Computed values

Formula; Symmetry; System; Theory; Remark; Result
Ti2ZrN3 (10-10) surface; P-3m1; 5.3 Å thin film; GGA-PBE; -; density of states within about 0.2 eV of the Fermi level 0.530 states/eV per atom
cupric bromide; C2/m; two-dimensional (2D) nanosheet, 2-layer-thick film; PBEsol+D3(BJ); -; density of states within about 0.2 eV of the Fermi level 0.675 states/eV per atom
PbSiGe2; Pmn21; -; r2SCAN+SOC; -; density of states within about 0.2 eV of the Fermi level 0.090 states/eV per atom
Au3K2 (100) surface; Immm; 7.3 Å thin film; optB86b-vdW; doubtful; density of states within about 0.2 eV of the Fermi level 0.356 states/eV per atom
SrRu2As2; I4/mmm; (100) surface, 6.2 Å film; r²SCAN; -; density of states within about 0.2 eV of the Fermi level 0.576 states/eV per atom
NiPdSi2 (100) surface; P21; 9.0 Å thin film; GGA-PBEsol; -; density of states within about 0.2 eV of the Fermi level 0.342 states/eV per atom
ordered Sn0.5Ge0.5; Fmmm; -; GGA-PBE; -; "density of states within about 0.2 eV of the Fermi level 0.397 states/eV per atom; mean Fermi velocity 8.881 10⁵ m/s"
D019 Co3Mo; P63/mmc; -; LDA; -; "density of states within about 0.2 eV of the Fermi level 1.034 states/eV per atom; spin polarisation near the Fermi level 0.05 %; largest spin moment on one atom 0.162 μB"
thorium (110) surface; Fm-3m; 5.3 Å thin film; GGA-PBEsol; -; density of states within about 0.2 eV of the Fermi level 2.034 states/eV per atom
CdAg2Li (110) surface; Fm-3m; 9.4 Å thin film; revPBE+D3(BJ); doubtful; density of states within about 0.2 eV of the Fermi level 0.408 states/eV per atom
gallium(III) antimonide (100) surface; I-4m2; 8.2 Å thin film; LDA (VWN); -; density of states within about 0.2 eV of the Fermi level 0.443 states/eV per atom
AlB2-type yttrium diboride (11-20) surface; -; 6.5 Å thin film; GGA-PBEsol; -; density of states within about 0.2 eV of the Fermi level 0.578 states/eV per atom
Cu; -; (0001) film, about 14 Å thick, with Ag for the outermost Cu; GGA-PBE; -; density of states within about 0.2 eV of the Fermi level 0.294 states/eV per atom
CaF2-type cobalt disilicide (111) surface; -; 15.3 Å thin film; revPBE; -; density of states within about 0.2 eV of the Fermi level 0.463 states/eV per atom
Ni2CoSi6 (100) surface; Immm; 5.7 Å thin film; LDA; doubtful; density of states within about 0.2 eV of the Fermi level 0.496 states/eV per atom
B20 manganese silicide (001) surface; -; 11.2 Å thin film; r²SCAN; -; "density of states within about 0.2 eV of the Fermi level 0.570 states/eV per atom; spin polarisation near the Fermi level 4.77 %; largest spin moment on one atom 3.037 μB"
FeB-type lanthanum monosilicide (010) surface; Pnma; 5.9 Å thin film; PBE+D3(BJ); -; density of states within about 0.2 eV of the Fermi level 1.067 states/eV per atom
metallic lead; -; thin (0001)-oriented layer, thickness ≈ 15 Å, Cd substituted for the outermost Pb; GGA-PBEsol; -; density of states within about 0.2 eV of the Fermi level 0.653 states/eV per atom
elemental silver (0001) surface; R-3m; 4.7 Å thin film; r²SCAN; -; density of states within about 0.2 eV of the Fermi level 0.278 states/eV per atom
zirconium mononitride (10-10) surface; P63/mmc; 11.1 Å thin film; LDA; -; density of states within about 0.2 eV of the Fermi level 0.402 states/eV per atom
CoZr2P (010) surface; P21/m; 7.3 Å thin film; GGA-PBE; -; density of states within about 0.2 eV of the Fermi level 0.896 states/eV per atom
CoRu (11-20) surface; R-3m; 3.9 Å thin film; GGA-PBEsol; not the ground state; "density of states within about 0.2 eV of the Fermi level 1.897 states/eV per atom; spin polarisation near the Fermi level -20.89 %; largest spin moment on one atom 1.489 μB"
rhombohedral perovskite lanthanum cobalt oxide; -; -; GGA-PBEsol; doubtful; density of states within about 0.2 eV of the Fermi level 0.473 states/eV per atom
TiHf2N3 (001) surface; I4/mmm; 20.2 Å thin film; GGA-PBEsol; -; density of states within about 0.2 eV of the Fermi level 0.356 states/eV per atom